Calculated properties

tetragonal MgBeTe2 in I-42d, No. 122, carriers: holes, per-atom: 0.1 by DFT-PBEsol → superconducting temperature with 0.1 holes per atom 2.8 K, superconducting temperature by anisotropic theory with 0.1 holes per atom 2.8 K, electron-phonon coupling λ with 0.1 holes per atom 0.65, logarithmic mean energy of the phonons that couple with 0.1 holes per atom 10.7 meV
tetragonal MgAl2Te4 in I-4, No. 82, carriers: holes, per-atom: 0.1 by DFT-PBEsol → superconducting temperature with 0.1 holes per atom 3.0 K, superconducting temperature by anisotropic theory with 0.1 holes per atom 3.2 K, electron-phonon coupling λ with 0.1 holes per atom 0.77, logarithmic mean energy of the phonons that couple with 0.1 holes per atom 6.9 meV